Rh(CH<sub>3</sub>C(O)CHC(CH<sub>2</sub>)O)(acac)(ads) → Rh(acac)(ads) + CH<sub>3</sub>C(O)CHC(CH<sub>2</sub>)O(ads) on Rh(100), acac: acetylacetonate | RPBE//rev-vdW-DF2 (remark: DFT didn't follow the whole path) | activation barrier from the adsorbed reactant: 1.33 eV
transfer of one hydrogen atom from CH<sub>3</sub>CH<sub>2</sub>I* to the surface, leaving CH<sub>3</sub>CHI*, on Ir(111) initially covered with 1.9 EtCp groups/nm², 1.61 nm² cell | RPBE//rev-vdW-DF2 (remark: a reactant or product has no intact minimum) | activation barrier from the adsorbed reactant: 1.70 eV